Relaxed structures from a DFT study of As on Ga's site at the Ga core of the perfect 60° dislocation in GaP (F-43m)

They can include metastable forms and reference structures, such as a clean host or a free molecule. Learned potentials proposed many of the starting structures, and made any amorphous part.

The defect in the dipole's cell (AsGa287P288, charge +1, net moment 1 μB), relaxed in r2SCAN:
576
Lattice="18.2202 -18.9769 -0.8794 21.7806 18.9769 0.4988 0 0 15.4207" pbc="T T T"
P 23.815 -0.413 -0.205
P 22.115 -3.562 0.007
Ga 17.617 -2.764 -0.01
Ga 24.329 -2.749 0.009
P 20.064 -6.718 0.145
Ga 22.282 -5.928 0.128
P 15.466 -3.603 0.07
P 19.854 -16.205 0.184
Ga 15.507 -15.419 0.234
Ga 22.139 -15.403 0.184
P 22.297 -13.032 0.215
Ga 24.569 -12.27 0.236
Ga 17.864 -12.246 0.239
P 17.904 -9.885 0.241
P 24.621 -9.872 0.216
Ga 20.119 -9.084 0.202
P 26.881 -6.637 0.194
Ga 15.633 -5.954 0.2
P 29.176 -3.276 0.172
P 15.651 -13.062 0.293
Ga 13.522 -9.134 0.348
Ga 26.874 -9.063 0.259
P 13.47 -6.805 0.346
Ga 29.134 -5.744 0.259
P 10.67 -0.67 0.265
Ga 11.188 -2.939 0.367
Ga 31.642 -2.642 0.444
P 11.323 -9.906 0.474
Ga 9.103 -6.137 0.583
P 38.901 -0.419 0.625
P 32.318 -0.333 0.608
Ga 34.608 0.412 0.63
P 6.882 -6.786 0.688
P 9.098 -3.846 0.702
Ga 4.982 -2.748 0.835
P 35.068 2.751 0.788
Ga 30.902 3.81 0.932
Ga 33.111 6.758 0.912
P 5.53 -0.429 1.03
Ga 7.875 0.304 1.039
Ga 1.177 0.427 0.999
P 30.878 6.103 1.013
P 8.489 2.634 1.111
Ga 28.663 9.877 1.123
As 29.119 0.826 1.169
P 28.705 3.078 1.216
Ga 10.907 3.327 1.242
P 10.879 5.78 1.222
Ga 26.484 6.82 1.224
P 13.131 9.09 1.238
P 26.455 9.141 1.228
P 24.328 5.955 1.324
Ga 13.125 6.666 1.291
P 19.872 9.082 1.335
Ga 15.388 9.879 1.306
Ga 22.088 9.887 1.312
P 22.145 12.249 1.333
P 15.451 12.27 1.305
Ga 17.723 13.036 1.347
Ga 24.36 13.067 1.295
P 15.62 2.732 1.426
Ga 24.457 3.606 1.385
P 17.692 5.917 1.37
Ga 19.91 6.716 1.367
P 17.919 15.404 1.401
P 24.536 15.424 1.369
Ga 20.205 16.216 1.41
P 13.855 -0.507 1.531
P 22.309 2.757 1.475
Ga 17.837 3.548 1.455
Ga 16.01 0.376 1.609
P 20.519 -0.418 1.697
P 27.172 -0.255 1.739
Ga 22.686 0.411 1.689
P 18.755 -3.57 1.939
Ga 20.943 -2.765 1.907
P 25.586 -3.468 1.98
Ga 14.35 -2.81 1.982
Ga 27.849 -2.606 2.025
Ga 18.786 -15.401 2.119
Ga 21.192 -12.236 2.142
P 21.244 -9.863 2.132
Ga 23.486 -9.074 2.132
P 16.742 -6.741 2.128
P 23.455 -6.688 2.07
Ga 18.933 -5.931 2.065
Ga 25.694 -5.867 2.096
P 16.541 -16.231 2.151
P 18.952 -13.036 2.16
Ga 14.589 -12.255 2.232
P 27.995 -9.91 2.204
Ga 16.804 -9.096 2.173
P 30.265 -6.61 2.213
P 14.611 -9.915 2.26
Ga 12.373 -6.057 2.288
Ga 32.556 -5.883 2.346
P 12.265 -3.738 2.263
Ga 10.223 -9.17 2.425
P 32.712 -3.497 2.391
P 10.199 -6.864 2.482
Ga 35.061 -2.754 2.453
Ga 31.339 0.708 2.488
Ga 5.841 -5.973 2.64
P 35.578 -0.419 2.567
Ga 37.867 0.403 2.562
P 5.933 -3.632 2.737
Ga 8.144 -2.979 2.67
Ga 34.081 3.623 2.727
P 31.856 2.956 2.842
P 34.161 5.955 2.818
P 2.206 -0.396 2.92
Ga 4.487 0.422 2.94
P 8.782 -0.715 3.013
P 5.006 2.758 2.989
Ga 7.355 3.485 3.025
Ga 29.792 6.829 2.975
P 29.769 9.137 3.026
P 7.462 5.879 3.051
P 27.594 6.082 3.134
Ga 9.745 6.635 3.124
Ga 12.006 9.932 3.144
P 12.17 2.621 3.218
Ga 27.622 3.773 3.175
P 14.302 5.893 3.242
P 16.518 9.082 3.243
P 23.181 9.095 3.234
Ga 25.373 9.917 3.17
P 25.41 12.256 3.208
P 25.545 2.826 3.34
Ga 14.414 3.506 3.314
P 21.033 5.926 3.302
Ga 16.543 6.701 3.283
Ga 23.223 6.741 3.255
Ga 18.759 9.87 3.262
P 18.824 12.24 3.272
Ga 21.064 13.043 3.269
P 21.26 15.406 3.327
Ga 23.505 16.241 3.308
Ga 12.646 0.271 3.369
P 18.999 2.752 3.407
Ga 21.186 3.566 3.386
P 17.192 -0.424 3.579
P 23.869 -0.397 3.645
Ga 19.368 0.399 3.585
Ga 26 0.521 3.635
Ga 17.621 -2.765 3.846
P 15.468 -3.602 3.928
P 22.124 -3.554 3.862
Ga 24.339 -2.74 3.871
P 19.853 -16.205 4.039
Ga 22.137 -15.403 4.039
P 20.068 -6.716 3.999
P 26.877 -6.639 4.048
Ga 22.286 -5.924 3.983
P 29.157 -3.287 4.029
Ga 15.492 -15.421 4.085
P 15.644 -13.062 4.148
P 22.296 -13.032 4.07
Ga 24.567 -12.269 4.09
Ga 17.86 -12.248 4.093
P 17.904 -9.885 4.096
P 24.62 -9.873 4.07
Ga 20.12 -9.083 4.056
Ga 26.873 -9.064 4.11
Ga 15.636 -5.955 4.056
Ga 29.129 -5.752 4.108
P 10.691 -0.724 4.105
Ga 13.527 -9.142 4.202
P 13.477 -6.815 4.195
Ga 11.198 -2.994 4.214
P 11.327 -9.906 4.329
Ga 31.598 -2.629 4.299
Ga 9.103 -6.153 4.438
P 6.879 -6.793 4.543
P 38.902 -0.42 4.477
P 32.137 -0.286 4.459
Ga 34.507 0.43 4.472
P 9.094 -3.862 4.556
P 35.041 2.756 4.642
Ga 4.973 -2.751 4.681
Ga 30.891 3.805 4.828
Ga 33.116 6.758 4.771
P 5.502 -0.424 4.87
Ga 7.816 0.317 4.872
Ga 1.179 0.427 4.856
P 30.891 6.1 4.875
P 8.478 2.633 4.962
P 28.739 3.014 5.041
Ga 28.663 9.869 4.978
Ga 10.9 3.335 5.093
P 10.876 5.784 5.077
Ga 13.125 6.667 5.145
Ga 26.489 6.814 5.08
P 13.131 9.09 5.093
P 26.455 9.136 5.083
P 17.694 5.919 5.225
P 24.328 5.959 5.184
Ga 19.912 6.716 5.225
P 19.873 9.081 5.19
Ga 15.388 9.88 5.16
Ga 22.088 9.886 5.168
P 22.144 12.247 5.188
P 15.451 12.271 5.158
Ga 17.724 13.036 5.201
Ga 24.358 13.065 5.151
P 24.529 15.423 5.221
P 15.625 2.735 5.282
P 22.305 2.756 5.333
Ga 17.843 3.55 5.311
Ga 24.448 3.612 5.263
P 17.92 15.404 5.254
Ga 20.206 16.214 5.264
P 13.872 -0.497 5.396
P 20.532 -0.417 5.547
Ga 16.033 0.38 5.465
Ga 22.702 0.411 5.534
P 27.154 -0.335 5.592
P 18.76 -3.569 5.793
P 25.572 -3.506 5.839
Ga 14.356 -2.809 5.842
Ga 20.949 -2.765 5.762
P 23.446 -6.702 5.926
Ga 18.937 -5.93 5.92
Ga 27.828 -2.653 5.895
Ga 29.052 0.879 5.865
P 16.531 -16.231 6
Ga 18.779 -15.402 5.971
P 18.947 -13.038 6.014
Ga 21.188 -12.24 5.997
P 21.24 -9.869 5.987
Ga 16.808 -9.094 6.029
Ga 23.48 -9.083 5.988
P 16.746 -6.74 5.983
Ga 25.682 -5.89 5.954
Ga 14.596 -12.246 6.093
P 14.614 -9.907 6.12
P 27.995 -9.907 6.058
P 30.264 -6.607 6.066
Ga 12.383 -6.086 6.141
P 12.281 -3.769 6.111
Ga 32.555 -5.877 6.194
P 32.709 -3.486 6.23
Ga 10.224 -9.176 6.282
P 10.201 -6.87 6.338
Ga 35.058 -2.749 6.3
P 35.547 -0.41 6.387
Ga 37.849 0.405 6.397
Ga 5.832 -5.986 6.493
Ga 8.109 -3.016 6.513
Ga 31.352 0.692 6.506
P 5.903 -3.645 6.588
Ga 34.097 3.64 6.599
P 31.897 2.96 6.717
P 34.172 5.968 6.679
P 8.653 -0.716 6.831
P 2.22 -0.397 6.774
Ga 4.503 0.425 6.806
P 5.009 2.761 6.845
Ga 29.799 6.826 6.832
Ga 7.354 3.488 6.882
P 7.462 5.882 6.906
P 29.77 9.135 6.883
Ga 27.645 3.771 6.986
P 27.601 6.078 6.99
Ga 9.744 6.639 6.981
Ga 12.006 9.934 6.999
Ga 25.373 9.906 7.028
P 12.171 2.663 7.082
P 14.305 5.903 7.098
Ga 16.547 6.705 7.139
Ga 23.225 6.741 7.116
P 16.52 9.084 7.096
P 23.179 9.094 7.091
Ga 18.76 9.871 7.116
P 18.826 12.24 7.125
P 25.403 12.247 7.064
Ga 21.066 13.043 7.124
Ga 12.709 0.357 7.232
P 25.567 2.807 7.187
Ga 14.43 3.522 7.173
Ga 21.188 3.564 7.247
P 21.035 5.924 7.159
P 21.265 15.406 7.181
Ga 23.51 16.242 7.165
P 19.001 2.753 7.265
P 17.202 -0.422 7.436
Ga 19.38 0.401 7.44
P 10.704 -0.829 7.482
P 23.849 -0.411 7.506
Ga 25.978 0.483 7.478
P 22.121 -3.561 7.719
Ga 17.627 -2.764 7.701
Ga 24.338 -2.754 7.727
Ga 22.284 -5.929 7.839
P 15.475 -3.604 7.78
P 19.852 -16.204 7.89
Ga 15.503 -15.419 7.946
Ga 22.137 -15.403 7.895
P 22.296 -13.032 7.925
Ga 24.567 -12.27 7.947
P 24.619 -9.874 7.926
Ga 20.12 -9.085 7.913
P 20.066 -6.718 7.856
P 26.878 -6.643 7.904
Ga 15.637 -5.957 7.911
P 29.167 -3.289 7.889
P 15.65 -13.06 8.006
Ga 17.863 -12.247 7.95
P 17.904 -9.885 7.952
Ga 26.873 -9.066 7.968
Ga 29.132 -5.752 7.966
Ga 11.169 -3.049 8.05
Ga 13.527 -9.135 8.065
P 13.475 -6.806 8.065
P 11.328 -9.904 8.188
Ga 31.629 -2.636 8.161
Ga 9.097 -6.161 8.291
P 38.905 -0.418 8.31
Ga 34.577 0.423 8.348
P 6.874 -6.797 8.398
P 9.063 -3.866 8.408
P 32.272 -0.318 8.367
Ga 4.981 -2.749 8.548
P 35.061 2.758 8.506
Ga 33.117 6.76 8.631
P 5.534 -0.422 8.733
Ga 1.181 0.427 8.7
Ga 30.9 3.802 8.683
P 30.892 6.099 8.735
Ga 7.865 0.327 8.776
P 8.489 2.646 8.817
Ga 28.662 9.865 8.834
P 28.744 3.004 8.888
P 10.877 5.796 8.935
Ga 26.497 6.797 8.94
P 13.131 9.094 8.948
P 26.457 9.123 8.941
Ga 10.911 3.356 8.976
P 24.334 5.948 9.039
Ga 13.128 6.672 9.004
P 19.872 9.083 9.046
Ga 15.389 9.882 9.013
Ga 22.088 9.889 9.024
P 15.452 12.272 9.006
P 22.145 12.25 9.044
Ga 24.36 13.068 9.007
P 15.625 2.738 9.139
Ga 24.468 3.599 9.113
P 17.694 5.92 9.081
Ga 19.912 6.717 9.079
Ga 17.724 13.038 9.052
P 17.923 15.406 9.099
P 24.534 15.427 9.079
Ga 20.208 16.216 9.115
P 13.854 -0.495 9.232
P 22.317 2.754 9.188
Ga 17.843 3.551 9.167
Ga 16.019 0.382 9.31
P 20.532 -0.418 9.407
P 27.165 -0.336 9.447
Ga 22.703 0.408 9.4
P 18.758 -3.569 9.65
Ga 20.947 -2.766 9.618
P 25.575 -3.509 9.696
Ga 14.347 -2.813 9.68
Ga 29.093 0.853 9.685
Ga 18.79 -15.401 9.828
P 21.241 -9.869 9.843
Ga 23.481 -9.084 9.844
P 16.745 -6.74 9.839
P 23.447 -6.703 9.783
Ga 18.936 -5.93 9.776
Ga 25.683 -5.891 9.809
Ga 27.832 -2.652 9.751
P 16.548 -16.229 9.858
P 18.953 -13.037 9.87
Ga 14.597 -12.246 9.949
Ga 21.191 -12.24 9.854
P 27.995 -9.907 9.915
Ga 16.808 -9.094 9.885
P 30.266 -6.61 9.924
P 14.615 -9.907 9.978
Ga 12.37 -6.045 10.002
Ga 32.56 -5.891 10.049
P 12.255 -3.716 9.98
Ga 10.224 -9.168 10.138
P 32.729 -3.51 10.085
P 10.199 -6.86 10.194
Ga 35.078 -2.756 10.155
P 35.629 -0.426 10.241
Ga 37.898 0.403 10.252
Ga 31.397 0.677 10.344
Ga 5.839 -5.973 10.35
P 5.927 -3.632 10.449
Ga 8.136 -2.979 10.385
Ga 34.096 3.639 10.456
P 34.173 5.966 10.537
P 2.217 -0.394 10.624
P 31.896 2.956 10.578
P 8.769 -0.712 10.69
Ga 4.506 0.42 10.663
P 5.01 2.759 10.7
Ga 7.357 3.487 10.744
Ga 29.8 6.826 10.69
P 29.771 9.136 10.74
P 7.463 5.881 10.762
Ga 9.745 6.641 10.843
P 12.176 2.63 10.93
Ga 27.67 3.735 10.869
P 27.611 6.053 10.851
P 23.181 9.094 10.944
Ga 12.007 9.933 10.856
Ga 25.374 9.913 10.878
P 25.409 12.255 10.918
P 25.576 2.799 11.047
Ga 14.416 3.512 11.027
P 14.303 5.899 10.954
P 21.035 5.925 11.012
Ga 16.544 6.705 10.994
Ga 23.226 6.739 10.966
P 16.518 9.086 10.951
Ga 18.759 9.873 10.971
P 18.824 12.243 10.979
Ga 21.064 13.047 10.979
P 21.263 15.41 11.035
Ga 23.509 16.244 11.021
Ga 12.643 0.27 11.067
P 19.001 2.753 11.118
Ga 21.189 3.565 11.097
P 17.186 -0.421 11.286
Ga 19.363 0.399 11.289
Ga 26.007 0.478 11.347
P 23.865 -0.41 11.367
P 15.463 -3.601 11.631
P 22.12 -3.56 11.574
Ga 17.616 -2.764 11.552
Ga 24.338 -2.754 11.582
P 19.858 -16.205 11.748
P 20.065 -6.718 11.711
Ga 22.283 -5.929 11.694
P 29.174 -3.285 11.744
Ga 15.51 -15.418 11.799
Ga 22.142 -15.405 11.752
P 22.298 -13.034 11.781
Ga 24.569 -12.271 11.804
Ga 17.866 -12.246 11.805
P 17.905 -9.884 11.808
P 24.621 -9.875 11.782
Ga 20.12 -9.084 11.768
Ga 26.874 -9.065 11.825
P 26.88 -6.642 11.76
Ga 15.632 -5.953 11.764
Ga 29.134 -5.747 11.822
P 10.678 -0.672 11.797
P 15.654 -13.06 11.861
Ga 13.522 -9.128 11.916
P 13.467 -6.796 11.915
Ga 11.184 -2.942 11.935
P 11.325 -9.904 12.043
Ga 31.65 -2.65 12.005
Ga 9.102 -6.139 12.149
P 32.373 -0.357 12.159
P 38.917 -0.419 12.18
Ga 34.641 0.414 12.178
P 6.88 -6.785 12.254
P 9.095 -3.847 12.268
Ga 4.979 -2.748 12.403
P 35.073 2.756 12.356
Ga 30.88 3.788 12.541
Ga 33.112 6.758 12.485
P 5.528 -0.428 12.591
Ga 7.872 0.31 12.597
Ga 1.191 0.426 12.563
P 30.888 6.089 12.592
P 8.491 2.638 12.672
Ga 28.663 9.877 12.686
P 28.744 2.949 12.794
Ga 10.91 3.336 12.816
P 10.879 5.786 12.788
Ga 26.491 6.809 12.78
P 13.131 9.093 12.804
P 26.457 9.133 12.789
P 17.693 5.92 12.935
P 24.332 5.949 12.889
Ga 13.125 6.67 12.859
Ga 19.911 6.718 12.933
P 19.872 9.084 12.9
Ga 15.389 9.879 12.871
Ga 22.088 9.889 12.877
P 15.453 12.269 12.867
P 22.144 12.251 12.899
Ga 17.724 13.035 12.91
Ga 24.359 13.069 12.861
P 24.533 15.426 12.934
P 15.623 2.736 12.992
P 22.312 2.755 13.04
Ga 17.839 3.551 13.02
Ga 24.465 3.599 12.962
P 17.927 15.403 12.961
Ga 20.212 16.217 12.974
P 13.866 -0.501 13.087
Ga 16.018 0.38 13.173
Ga 22.686 0.408 13.24
P 20.517 -0.419 13.254
P 27.175 -0.34 13.332
P 18.752 -3.569 13.502
Ga 14.347 -2.809 13.543
Ga 20.941 -2.766 13.471
P 23.445 -6.704 13.637
Ga 18.933 -5.929 13.63
P 25.57 -3.512 13.551
Ga 27.825 -2.647 13.599
P 16.547 -16.231 13.714
Ga 18.789 -15.401 13.684
P 18.952 -13.038 13.725
Ga 21.191 -12.24 13.708
P 21.241 -9.869 13.698
Ga 16.806 -9.092 13.739
Ga 23.48 -9.085 13.698
P 16.742 -6.738 13.693
Ga 25.68 -5.892 13.663
Ga 29.143 0.779 13.663
Ga 14.597 -12.246 13.8
P 14.613 -9.906 13.828
P 27.995 -9.908 13.771
P 30.266 -6.606 13.78
P 12.259 -3.719 13.839
Ga 12.37 -6.04 13.859
Ga 32.559 -5.889 13.909
P 32.728 -3.506 13.947
Ga 10.223 -9.163 13.991
P 10.2 -6.857 14.049
Ga 35.075 -2.755 14.013
P 35.616 -0.425 14.114
Ga 37.889 0.402 14.117
Ga 31.477 0.626 14.081
Ga 5.841 -5.97 14.206
Ga 8.143 -2.97 14.236
P 5.932 -3.63 14.304
Ga 34.099 3.636 14.304
P 31.907 2.926 14.413
P 34.174 5.964 14.388
P 2.218 -0.395 14.489
Ga 4.508 0.416 14.519
Ga 29.789 6.839 14.531
P 8.776 -0.704 14.553
P 5.011 2.755 14.557
Ga 7.359 3.479 14.596
P 7.465 5.877 14.618
P 29.769 9.146 14.592
Ga 27.644 3.787 14.681
P 27.591 6.093 14.703
Ga 9.747 6.636 14.695
Ga 12.006 9.934 14.712
Ga 25.375 9.914 14.732
P 12.172 2.62 14.779
P 14.302 5.894 14.808
Ga 16.542 6.702 14.849
Ga 23.225 6.742 14.817
P 16.518 9.083 14.808
P 23.182 9.096 14.798
Ga 18.759 9.871 14.827
P 18.824 12.242 14.838
P 25.411 12.255 14.772
Ga 21.064 13.046 14.835
Ga 12.623 0.255 14.908
P 25.571 2.802 14.896
Ga 14.41 3.506 14.879
P 21.035 5.925 14.866
P 21.263 15.409 14.895
Ga 23.51 16.243 14.878
P 18.999 2.753 14.972
Ga 21.186 3.564 14.95
P 17.189 -0.422 15.147
Ga 19.366 0.399 15.148
Ga 25.944 0.463 15.171
